First-principles data

Compound & Space group & System & Theory & Result \\
\hline
TiS$_{2}$ (titanium disulphide) & #164 & uniaxial strain ε = +2.25% along [11-20] & WC & mean Fermi velocity 3.300 10⁵ m/s \\
MnCoNi$_{2}$ & #47 & uniaxial strain ε = -0.5% along [100] & SevenNet-0 (machine-learned potential) & volume 11.1 Å³/atom \\